First-principles data

Compound; Symmetry; System; Theory; Remark; Result
ordered Mg0.125Zn0.875Se; F-43m; interstitial Cu atom, chemically ordered alloy, elemental reservoirs (Δμi = 0 for all species); HSE06; "a lower state may be missing; not checked against measurements"; "defect formation enthalpy with the Fermi energy at midgap 0.89 eV; stable charge state q at midgap EF 1 e; defect formation energy of the +1 charge state for EF at the valence band edge -0.35 eV"
3R-MoS2; R3m; interstitial Mn atom, μi = μi(pure element) for every species; HSE06; "a lower state may be missing; a hybrid suits this metal reservoir poorly; not checked against measurements"; "defect formation enthalpy with the Fermi energy at midgap 0.17 eV; stable charge state q at midgap EF 2 e; defect formation energy of the +2 charge state for EF at the valence band edge -1.13 eV; defect formation energy of the +1 charge state for EF at the valence band edge -0.18 eV; defect formation energy of the 0 charge state for EF at the valence band edge 1.04 eV"
luzonite Ga3AlAs4; P-43m; Mo on Ga's site, an ordered alloy, with the pure elements as reservoirs; HSE06; "a hybrid suits this metal reservoir poorly; not checked against measurements"; "defect formation enthalpy with the Fermi energy at midgap 2.79 eV; stable charge state q at midgap EF 1 e; defect formation energy of the +1 charge state for EF at the valence band edge 1.95 eV; defect formation energy of the 0 charge state for EF at the valence band edge 2.80 eV; defect formation energy of the -1 charge state for EF at the valence band edge 4.17 eV"
ordered Mg0.75Cd0.25Te; P-43m; interstitial N atom, chemically ordered alloy, elemental reservoirs (Δμi = 0 for all species); r2SCAN+rVV10 with HSE06 band edges; "a lower state may be missing; not checked against measurements"; "defect formation enthalpy with the Fermi energy at midgap 2.72 eV; stable charge state q at midgap EF -1 e"